CuGd2 (I4/mmm)
functional: DFT (r2SCAN)
bulk modulus K: 54 GPa

HfIn4Se8 (R3m)
functional: r²SCAN+rVV10
bulk modulus K: 49 GPa

MgLaSi (I4/mmm)
functional: r²SCAN+rVV10
ΔH_f: -0.58 eV/atom

AlPt3 (Pm-3m), (111) slab
functional: RPBE
RPBE-calculated oxygen adsorption energy ΔE_O*: 0.84 eV
ΔE_CO* (RPBE): -1.56 eV
E_ads(O) − E_ads(CO) (RPBE): 2.40 eV